DFT-HSE06 run on CdPb5SeTe5 (P3m1), -2.4% biaxial strain in the (0001) plane finished: out-of-plane strain normal to (0001) = 2.240 %
DFT-r2SCAN run on Ni2Se3 (R-3), -0.5% biaxial strain in the (0001) plane finished: out-of-plane strain normal to (0001) = 0.623 %
DFT-r2SCAN run on ZnCdMg2O4 (P3m1), +1.2% biaxial strain in the (0001) plane finished: out-of-plane strain normal to (0001) = -1.349 %
HSE06+D3 run on MoS2 (P-6m2), -1.5% biaxial strain in the (0001) plane finished: out-of-plane strain normal to (0001) = 0.425 %
DFT-r2SCAN run on Ga2In2BAs5 (R3m), -1.5% biaxial strain in the (0001) plane finished: out-of-plane strain normal to (0001) = 0.721 %
DFT-r2SCAN run on Ni2CoGaO6 (R3), +3% biaxial strain in the (0001) plane finished: out-of-plane strain normal to (0001) = -2.660 %
DFT-HSE06 run on BaMg2P2O8 (P-3), -2% biaxial strain in the (0001) plane finished: out-of-plane strain normal to (0001) = 2.060 %
r²SCAN+D3(BJ) run on Hf2ZrSe4Te2 (P-3m1), +0.5% biaxial strain in the (0001) plane finished: out-of-plane strain normal to (0001) = -0.279 %
DFT-r2SCAN run on Ru3VNbSi2 (R3m), +2% biaxial strain in the (0001) plane finished: out-of-plane strain normal to (0001) = -1.579 %
DFT-PBEsol run on Co7Ti (P-6m2), +1.5% biaxial strain in the (0001) plane (remark: doubtful) finished: out-of-plane strain normal to (0001) = -0.921 %
DFT-r2SCAN run on GaInNb4C2 (P-6m2), -0.8% biaxial strain in the (0001) plane finished: out-of-plane strain normal to (0001) = 0.708 %
DFT-HSE06 run on Cd5Mg2Te7 (R3m), +1.5% biaxial strain in the (0001) plane finished: out-of-plane strain normal to (0001) = -1.147 %